Simulation summary

InGa3TeSe3 (P3m1), Cl substituting for Se (site 2 of 3), 1 in 12 | rVV10 (remark: doubtful) | total magnetic moment per cell 0.106 μB | highest spin moment of any atom 0.010 μB
CsScS2 (R-3m) | WC | calculated largest energy gap near the Fermi level 1.545 eV | calculated E_LUMO − E_HOMO 1.545 eV
Ti2SnO6 (P-31m) | r²SCAN+D3(BJ) | calculated largest energy gap near the Fermi level 2.421 eV | calculated E_LUMO − E_HOMO 2.421 eV
Fr2TaCl6(111) surface (Fm-3m), 12.0 Å film | r²SCAN | workfunction 3.12 eV
Ba4Pd8SbS15 (Cm) | optB86b-vdW | highest spin moment of any atom 0.242 μB
titanium monoboride (Pnma) | N12 | average DOS within approximately ±0.4 eV of the Fermi level 0.571 states/eV per atom
CdSnSiO5 (C2/c), neutral Si vacancy defect (VSi), 48-atom cell, from the pure elements | GGA-PBEsol | formation enthalpy 12.39 eV
ordered Cs0.6Rb0.4I, (100) thin film, about 8 Å thick ({211} on the underlying cubic axes), with Na for the outermost Cs | GGA-PBEsol | mean nearest-neighbor separation 3.153 angstrom | vertical height h between the lowest and highest atoms 4.874 angstrom | separation between a replacement atom and the closest atom in the rest of the thin film 2.969 angstrom
ScTiIr(100) surface (Pnma), 9.7 Å film | r²SCAN | average DOS within approximately ±0.2 eV of the Fermi level 0.988 states/eV per atom
ScRhAs(10-10) surface (P-62m), 11.4 Å film | GGA-PBEsol | average DOS within approximately ±0.2 eV of the Fermi level 0.677 states/eV per atom
ordered InAs0.375Sb0.625 (Cm), S replacing As (SAs) (site 2 of 3), 1 in 9 | r²SCAN | unit-cell edge length a 7.858 angstrom | lattice parameter b 4.531 angstrom | c-axis lattice parameter 29.55 angstrom | change in average atomic volume 0.242 %
MgCeNi4 (F-43m), Cu substituting for Ni, 1 in 32 | GGA-PBEsol | ΔE_sub 0.35 eV